AlRuSc2 [Fm-3m] | PBE | theoretical band gap: 0.0 eV
Fe2Li4O9Ti2 [Cmmm] | r²SCAN+U | theoretical band gap: 2.2 eV
Br6Cs2GaIn [Fm-3m] | HSE06 | theoretical band gap: 0.6 eV
AgMo6S8 [R-3] | r2SCAN | theoretical band gap: 0.0 eV [expt.: band gap 0 eV (Chevrel, a metal, no gap)]
F5Mn2Tl [Imm2] | r²SCAN+U | theoretical band gap: 3.5 eV
LiMnO2 [I41/a] | r2SCAN | theoretical band gap: 1.2 eV
CsCdSb [P4/nmm] | HSEsol | theoretical band gap: 0.0 eV
MgH2 [Fd-3m] | HSE06 | theoretical band gap: 5.5 eV
CdF6HgSr [P-6] | HSE06 | theoretical band gap: 4.7 eV
BeF3Li [Ibam] | HSE06 | theoretical band gap: 9.8 eV
Ac2O2S [P-3m1] | GW (G0W0@r²SCAN) | theoretical band gap: 4.6 eV
As2CaCu2Mg [R-3m] | HSE06 with spin-orbit coupling | theoretical band gap: 0.3 eV
BaF6Sn [R-3] | HSE06 | theoretical band gap: 7.9 eV
ScTaN2 [P63/mmc] | r2SCAN | theoretical band gap: 0.0 eV
EuNa2O4Sc [R-3m] | r2SCAN | theoretical band gap: 0.2 eV
F5PbTl3 [P4/nmm] | r²SCAN+rVV10 | theoretical band gap: 2.8 eV